When a (001)-oriented Al$_{2}$Au$_{8}$Mg surface (space group C2/m, no. 12) (12.4 Å slab) is calculated with HSE (remark: doubtful: it includes the strain energy of another functional's geometry), the surface energy σ is 1.0 J m⁻².
We ran HSE on a (110)-oriented NiCo$_{2}$Fe$_{3}$ surface (space group P4mm, no. 99) (5.2 Å slab) (remark: doubtful: it includes the strain energy of another functional's geometry) and found that its surface energy σ is 1.7 J m⁻².
When the (110) surface of Pd3CuIn2 (space group P4/mmm) (4.6 Å film) is calculated with r²SCAN, the surface energy σ is 1.0 J m⁻².
We ran GGA-PBEsol on a (110)-oriented In$_{2}$Sc$_{2}$YN$_{5}$ surface (space group I4/mmm, no. 139) (4.6 Å slab) and found that its surface energy σ is 1.0 J m⁻².
We ran PET-MAD-S 1.6 (machine-learned potential) on a (001)-oriented NbScGe surface (space group I4/mmm, no. 139) (7.4 Å slab) and found that its surface energy σ is 1.1 J m⁻².
We ran GGA-PBEsol on a (100)-oriented cobalt distannide surface (space group I4/mcm, no. 140) (9.4 Å slab) and found that its surface energy σ is 1.0 J m⁻².
When a (0001)-oriented Rh$_{3}$Ta surface (space group P6$_{3}$/mmc, no. 194) (6.6 Å slab) is calculated with r²SCAN, the surface energy σ is 2.6 J m⁻².
When a (100)-oriented Sn$_{4}$FeMn surface (space group I422, no. 97) (12.9 Å slab) is calculated with PET-OMat-S (machine-learned potential), the surface energy σ is 0.9 J m⁻².
When a (010)-oriented RuLaSi$_{2}$ surface (space group P2$_{1}$/m, no. 11) (6.1 Å slab) is calculated with vdW-DF2 (remark: doubtful: it includes the strain energy of another functional's geometry), the surface energy σ is 1.0 J m⁻².
We ran DFT-LDA on a (10$\bar{1}$0)-oriented In$_{8}$Co surface (space group P$\bar{6}$2m, no. 189) (20.2 Å slab) (remark: doubtful: it includes the strain energy of another functional's geometry) and found that its surface energy σ is 0.7 J m⁻².
We ran r²SCAN on a (001)-oriented V$_{2}$Se$_{3}$ surface (space group P$\bar{1}$, no. 2) (7.8 Å slab) (remark: not the ground state) and found that its surface energy σ is 0.4 J m⁻².
We ran optB88-vdW on a (010)-oriented Ba$_{6}$O$_{5}$F surface (space group C2/m, no. 12) (11.6 Å slab) (remark: doubtful: it includes the strain energy of another functional's geometry) and found that its surface energy σ is 1.3 J m⁻².
We ran MACE-MPA-0 (machine-learned potential) on the (110) surface of SrPtO3 (space group Cmcm) (6.1 Å film) and found that its surface energy σ is 1.1 J m⁻².
We ran GGA-PBEsol on the (11-20) surface of Co2AgCu (space group R-3m) (5.2 Å film) and found that its surface energy σ is 1.7 J m⁻².
When the (100) surface of Hg2Zn3Se5 (space group Imm2) (6.2 Å film) is calculated with SevenNet-0 (machine-learned potential), the surface energy σ is 0.2 J m⁻².
When a (001)-oriented rubidium pentafluoroantimonate surface (space group Cmcm, no. 63) (10.2 Å slab) is calculated with HSE, the surface energy σ is 0.2 J m⁻².
When a (11$\bar{2}$0)-oriented Zn$_{2}$Zr$_{3}$Sc$_{2}$ surface (space group R3m, no. 160) (4.8 Å slab) is calculated with HSE03 (remark: doubtful: it includes the strain energy of another functional's geometry), the surface energy σ is 1.5 J m⁻².
When a (100)-oriented SnNi$_{3}$ surface (space group I4/mmm, no. 139) (7.5 Å slab) is calculated with DFT-LDA (remark: doubtful: it includes the strain energy of another functional's geometry), the surface energy σ is 2.1 J m⁻².
When the (11-20) surface of NiAgCu2 (space group R3m) (7.9 Å film) is calculated with HSE (remark: doubtful: it includes the strain energy of another functional's geometry), the surface energy σ is 1.0 J m⁻².
We ran GGA-PBEsol on the (0001) surface of Zn4Al3 (space group P63/m) (6.9 Å film) and found that its surface energy σ is 0.7 J m⁻².
When a (001)-oriented MoMg$_{3}$N$_{4}$ surface (space group C2/m, no. 12) (12.1 Å slab) is calculated with HSE, the surface energy σ is 1.1 J m⁻².
When the (001) surface of CaScAuTe3 (space group P21/m) (9.6 Å film) is calculated with GGA-PBEsol, the surface energy σ is 0.3 J m⁻².
When a (100)-oriented ordered In$_{0.5}$Ga$_{0.5}$S surface (space group P2$_{1}$/m, no. 11) (12.7 Å slab) is calculated with rVV10 (remark: doubtful: it includes the strain energy of another functional's geometry), the surface energy σ is 0.2 J m⁻².
We ran HISS on a (100)-oriented Al$_{2}$Ga$_{2}$Mg surface (space group I4/mmm, no. 139) (4.1 Å slab) (remark: doubtful: it includes the strain energy of another functional's geometry) and found that its surface energy σ is 0.9 J m⁻².
We ran r²SCAN+rVV10 on a (100)-oriented disilicon carbide surface (space group I$\bar{4}$m2, no. 119) (8.1 Å slab) and found that its surface energy σ is 1.8 J m⁻².
When a (110)-oriented Al$_{5}$Ni$_{2}$PtCo$_{2}$ surface (space group P4/mmm, no. 123) (8.0 Å slab) is calculated with r²SCAN+rVV10, the surface energy σ is 2.2 J m⁻².
We ran PET-OMAD-S (machine-learned potential) on the (11-20) surface of CdCN2 (space group R-3m) (12.3 Å film) and found that its surface energy σ is 0.5 J m⁻².
When the (100) surface of Ag2SnS2Se (space group Cmc21) (12.2 Å film) is calculated with vdW-DF3-opt1 (remark: doubtful: it includes the strain energy of another functional's geometry), the surface energy σ is 0.3 J m⁻².
When the (100) surface of InAl2As2Sb (space group I-4m2) (4.2 Å film) is calculated with HSE, the surface energy σ is 0.5 J m⁻².
We ran GGA-PBEsol on the (110) surface of MoPtPdNi (space group P4mm) (5.7 Å film) and found that its surface energy σ is 2.5 J m⁻².
We ran r²SCAN on the (110) surface of MgSn2 (space group C2/m) (6.1 Å film) (remark: doubtful: it includes the strain energy of another functional's geometry) and found that its surface energy σ is 0.3 J m⁻².
When a (0001)-oriented ordered W$_{0.5}$Mo$_{0.5}$Ru$_{3}$ surface (space group P$\bar{3}$m1, no. 164) (8.6 Å slab) is calculated with GGA-PBEsol, the surface energy σ is 2.8 J m⁻².